DFT results

r²SCAN predicts that Ir₂NaRb₃O₉ (space group No. 194) has a number of electrons in occupied 4p states per Rb atom of 6.0, a barycentre of the filled part of the Rb 4p band referenced to the Fermi energy of -9.75 eV, a number of electrons in occupied 5d states per Ir atom of 5.9, a barycentre of the filled part of the Ir 5d band referenced to the Fermi energy of -6.04 eV, a number of electrons in occupied 2p states per O atom of 4.8 and a barycentre of the filled part of the O 2p band referenced to the Fermi energy of -3.30 eV.

r²SCAN predicts that Al₄PtIrCa₂ (space group No. 38) has a number of electrons in occupied 5d states per Ir atom of 8.4, a barycentre of the filled part of the Ir 5d band referenced to the Fermi energy of -2.87 eV, a number of electrons in occupied 5d states per Pt atom of 9.1, a barycentre of the filled part of the Pt 5d band referenced to the Fermi energy of -4.06 eV, a number of electrons in occupied 3p states per Al atom of 2.4 and a barycentre of the filled part of the Al 3p band referenced to the Fermi energy of -2.98 eV.

r2SCAN+rVV10 predicts that Ga3ZrI7 (space group Cm) has a mean atoms-in-molecules (AIM) basin volume for Ga of 27.2 Å3, a mean atoms-in-molecules (AIM) basin volume for Zr of 14.5 Å3 and a mean atoms-in-molecules (AIM) basin volume for I of 45.9 Å3.

r2SCAN+rVV10 predicts that NbSe3 (space group P21/m) has a Nb-4d N(EF) per eV per Nb atom of 0.21 and a Se-4p N(EF) per eV per Se atom of 0.15.

r²SCAN gives SnNi₂Sc₅ (space group No. 140) a total spin moment (SOC included) of 0.44 μB per formula unit.

r²SCAN predicts that SnPtYb (space group No. 189) has a Vzz at the Sn nucleus of 6.17 ×10²¹ V/m² and a tin electric field gradient (EFG) asymmetry parameter of 0.78.

r2SCAN+rVV10 predicts that C₁₇H₁₆ClN₂O₂P (space group No. 2) has a number of electrons in occupied 2p states per O atom of 5.0, an O 2p-band center vs. VBM (occupied states) of -2.60 eV, a number of electrons in occupied 2p states per N atom of 3.7, a N 2p-band center vs. VBM (occupied states) of -5.93 eV, a number of electrons in occupied 3p states per Cl atom of 5.0 and a Cl 3p-band center vs. VBM (occupied states) of -3.53 eV.

HSE predicts that Rb2NaCmBr6 (space group Fm-3m) has a calculated minimum direct band gap of 5.23 eV and a calculated E_gap with SO coupling of 4.92 eV.

HSE gives GdCsTe₂ (space group No. 194) a calculated minimum direct band gap of 1.98 eV and a calculated E_gap with SO coupling of 1.72 eV.

r²SCAN gives AgPdB₂F₈ (space group No. 12) a band-gap shift per unit pressure of 10.8 meV/GPa, a calculated dE_g/d ln V of -0.35 eV, a calculated V(∂Eg^dir/∂V) of -0.28 eV, a d ln μ/d ln V of the magnetic moment μ of -0.08 and a B of 32.9 GPa.

r²SCAN predicts that Cr7Se8 (space group C2/m) has a mean imaginary part of the interband dielectric function from 800 to 2500 nm of 19.

r²SCAN gives ordered NbGa₀.₅Al₀.₅ (space group No. 11) an intensity reflection coefficient at 450 nm of 46 %, an intensity reflection coefficient at 550 nm of 49 %, an intensity reflection coefficient at 633 nm of 52 % and an intensity reflection coefficient at 650 nm of 52 %.

r2SCAN+U gives Tc₃CrLi₂O₈ (space group No. 160) a spin splitting between the valence band edges of 0.62 eV and an absolute difference between majority- and minority-spin CBM energies of 0.40 eV.

r²SCAN predicts that Cu₂Mg₂Ba₃P₄ (space group No. 164) has a bulk-to-shear modulus ratio of 1.47, a longitudinal sound velocity vL of 5.03 km s⁻¹, a speed of sound (transverse waves) of 3.01 km s⁻¹, a Debye sound velocity vD of 3.33 km s⁻¹, a Debye temperature of 343 K and a minimum phonon thermal conductivity of 0.74 W/m·K.

r²SCAN gives Ir₄Mg₇La₃ (space group No. 12) a D(EF) with spin-orbit interaction of 0.40 per eV per atom and an atomization energy per atom with SOC of 3.98 eV atom⁻¹.

HSE predicts that NbFr₃TeS₃ (space group No. 160) has a calculated electronic band gap of 3.0 eV.